Simulation summary

SiClBr2⁺ → SiBr2⁺ + Cl (gas phase) by ωB97M-V//ωB97X-D3(BJ) (remark: not checked against measurements) -> reaction energy for dissociation at 0 K 4.43 eV
gas-phase dissociation CF3CH=CHF⁺ → CF3 + CHF=CH⁺ (rearranged), parent molecule: (E)-1,3,3,3-tetrafluoropropene by ωB97M-V//ωB97X-D3(BJ) (remark: not checked against measurements) -> reaction energy for dissociation at 0 K 2.68 eV
SnCl3Br⁺ → SnCl3⁺ + Br (gas phase) by ωB97M-V//ωB97X-D3(BJ) (remark: not checked against measurements) -> reaction energy for dissociation at 0 K 0.82 eV
OsOCl3⁻(g) → OsCl3(g) + O⁻(g) by ωB97M-V//ωB97X-D3(BJ) (remark: not checked against measurements) -> reaction energy for dissociation at 0 K 6.90 eV
gas-phase dissociation GaMe2Ph⁺ → GaMePh⁺ + CH3 by ωB97M-V//ωB97X-D3(BJ) (remark: not checked against measurements) -> reaction energy for dissociation at 0 K 0.59 eV
gas-phase dissociation C5Me5⁺ → C9H12 (SMILES CC1=C(C)C(C)=C(C)[C]1) + CH3⁺, parent molecule: pentamethylcyclopentadienyl radical by ωB97M-V//ωB97X-D3(BJ) (remark: not checked against measurements) -> reaction energy for dissociation at 0 K 7.44 eV
gas-phase dissociation MoCl5(SMe2)⁺ → MoCl4(SMe2) + Cl⁺ by ωB97M-V//ωB97X-D3(BJ) (remark: not checked against measurements; far from the other functionals; a ground state's spin is unsure) -> reaction energy for dissociation at 0 K 5.70 eV
gas-phase dissociation GaMe(OSiH3)⁺ → GaMe + SiH3O⁺ (rearranged) by ωB97M-V//ωB97X-D3(BJ) (remark: not checked against measurements) -> reaction energy for dissociation at 0 K 2.56 eV
MoOCl⁻(g) → MoCl(g) + O⁻(g) by ωB97M-V//ωB97X-D3(BJ) (remark: not checked against measurements; unsure, as CCSD(T) disagrees; a ground state's spin is unsure) -> reaction energy for dissociation at 0 K 6.11 eV
gas-phase dissociation LaMeCl2⁺ → LaMeCl + Cl⁺ by ωB97M-V//ωB97X-D3(BJ) (remark: not checked against measurements) -> reaction energy for dissociation at 0 K 10.22 eV
OH elimination from gaseous Si(OH)4⁺ yielding Si(OH)3⁺ by ωB97M-V//ωB97X-D3(BJ) (remark: not checked against measurements) -> reaction energy for dissociation at 0 K 1.56 eV
gas-phase dissociation Hacnac⁺ → CH3NHC(CH3)CHCO + CH3⁺, parent molecule: 4-methylamino-3-penten-2-one by ωB97M-V//ωB97X-D3(BJ) (remark: not checked against measurements) -> reaction energy for dissociation at 0 K 5.82 eV
dissociation of SiCl2(NCO)⁻ into SiCl(NCO)⁻ and Cl in the gas phase by ωB97M-V//ωB97X-D3(BJ) (remark: not checked against measurements) -> reaction energy for dissociation at 0 K 4.65 eV
dissociation of PtOF⁻ into PtF⁻ and O in the gas phase by ωB97M-V//ωB97X-D3(BJ) (remark: not checked against measurements) -> reaction energy for dissociation at 0 K 5.52 eV
the gas-phase dissociation GaMe2(SMe)⁺ → GaMe2⁺ + SMe by ωB97M-V//ωB97X-D3(BJ) (remark: not checked against measurements) -> reaction energy for dissociation at 0 K 1.09 eV
dissociation of Si(O)H(OH)⁻ into SiH(OH)⁻ and O in the gas phase by ωB97M-V//ωB97X-D3(BJ) (remark: not checked against measurements) -> reaction energy for dissociation at 0 K 6.45 eV
gas-phase dissociation GaMe3(AsH3)⁻ → GaMe3⁻ + AsH3 by ωB97M-V//ωB97X-D3(BJ) (remark: not checked against measurements; the ion is at best metastable; a dipole-bound anion wouldn't show in this basis) -> reaction energy for dissociation at 0 K 0.33 eV
gas-phase dissociation MoCpH(CO)3⁺ → MoH(CO)3 + Cp⁺ by ωB97M-V//ωB97X-D3(BJ) (remark: not checked against measurements) -> reaction energy for dissociation at 0 K 5.93 eV
reaction CrO2I2⁺(g, rearranged) → CrOI2⁺(g) + O(g) by ωB97M-V//ωB97X-D3(BJ) (remark: not checked against measurements; unsure, as CCSD(T) disagrees; the double hybrid and the other functionals disagree; a ground state's spin is unsure; spin-contaminated) -> reaction energy for dissociation at 0 K 3.71 eV
gas-phase dissociation SnMe2Br⁺ → SnMe2⁺ + Br by ωB97M-V//ωB97X-D3(BJ) (remark: not checked against measurements) -> reaction energy for dissociation at 0 K 3.13 eV
SnH3I⁺ → SnH3⁺ + I (gas phase) by ωB97M-V//ωB97X-D3(BJ) (remark: not checked against measurements) -> reaction energy for dissociation at 0 K 1.15 eV
gas-phase dissociation Ti(NEt2)⁺ (rearranged) → Ti⁺ + NEt2 by ωB97M-V//ωB97X-D3(BJ) (remark: not checked against measurements; unsure, as CCSD(T) disagrees) -> reaction energy for dissociation at 0 K 3.80 eV
gas-phase dissociation ScH(NHMe)2⁺ (rearranged) → Sc(NHMe)2⁺ + H by ωB97M-V//ωB97X-D3(BJ) (remark: not checked against measurements) -> reaction energy for dissociation at 0 K 2.13 eV
SnF(NH2)⁻(g) → Sn(NH2)(g) + F⁻(g) by ωB97M-V//ωB97X-D3(BJ) (remark: not checked against measurements) -> reaction energy for dissociation at 0 K 2.44 eV
loss of Cl⁺ from gas-phase ReCl4⁺ leaving neutral ReCl3 by ωB97M-V//ωB97X-D3(BJ) (remark: not checked against measurements) -> reaction energy for dissociation at 0 K 7.81 eV
SnH3Cl⁺ → SnH3⁺ + Cl (gas phase) by ωB97M-V//ωB97X-D3(BJ) (remark: not checked against measurements) -> reaction energy for dissociation at 0 K 0.86 eV
gas-phase dissociation AuMe2⁺ → AuMe⁺ + CH3 by ωB97M-V//ωB97X-D3(BJ) (remark: not checked against measurements) -> reaction energy for dissociation at 0 K 2.89 eV
gas-phase dissociation GaBr3(PMe3)⁺ → GaBr2(PMe3)⁺ + Br by ωB97M-V//ωB97X-D3(BJ) (remark: not checked against measurements) -> reaction energy for dissociation at 0 K 0.75 eV
the gas-phase dissociation GeCl2(thf)⁺ → GeCl(thf) + Cl⁺, thf: tetrahydrofuran by ωB97M-V//ωB97X-D3(BJ) (remark: not checked against measurements) -> reaction energy for dissociation at 0 K 8.70 eV
gas-phase dissociation BMe3(OH2)⁺ → BMe2(OH2) + CH3⁺ by ωB97M-V//ωB97X-D3(BJ) (remark: not checked against measurements) -> reaction energy for dissociation at 0 K 5.42 eV
NH2 elimination from gaseous InCl2(NH2)⁺ yielding InCl2⁺ by ωB97M-V//ωB97X-D3(BJ) (remark: not checked against measurements) -> reaction energy for dissociation at 0 K 1.67 eV
the gas-phase dissociation CuCl(NH2)⁺ (rearranged) → CuCl⁺ + NH2 by ωB97M-V//ωB97X-D3(BJ) (remark: not checked against measurements; the double hybrid and the other functionals disagree) -> reaction energy for dissociation at 0 K 3.28 eV